GFN1-xTB (tight binding) predicts that hexagonal TaNb2WSe8 (P-6m2) has a volume of 18.2 Å³ per atom. r2SCAN+D3(BJ) predicts that Pd2Sn3 (P63/mmc) has a volume of 21.2 Å³ per atom. DFT-PBEsol predicts that trigonal Sr2CuH6 (P-3m1) has a volume of 10.7 Å³ per atom. DFT-PBEsol predicts that tetragonal Pt8Pb (I4/mmm) has a volume of 15.8 Å³ per atom. DFT-HSE06 gives trigonal Mg3HgZn4Te8 (P3m1) a volume of 31.5 Å³ per atom. DFT-HSE06 gives tetragonal Rb2CaSnTe4 (I-42m) a volume of 39.3 Å³ per atom. SCAN+rVV10 gives rhombohedral MgCd3S2Se2 (R3m) a volume of 26.0 Å³ per atom. DFT-r2SCAN gives orthorhombic Ni2AuCu6Sn3 (Imm2) (P = 20 GPa) a volume of 12.7 Å³ per atom. PET-OMat-S+D3(BJ) (machine-learned potential) gives cubic CSe2 (carbon diselenide) (Pa-3) a volume of 29.7 Å³ per atom. DFT-HSE06 predicts that Ga2Al2AsSb3 (Fmm2) (Amm2 order) has a volume of 27.4 Å³ per atom. DFT-PBEsol predicts that Ag5Al6 (Immm) (at 3 GPa) has a volume of 16.3 Å³ per atom. DFT-PBEsol predicts that monoclinic NiPtBi3 (P21/m) (P = 2 GPa) has a volume of 22.2 Å³ per atom.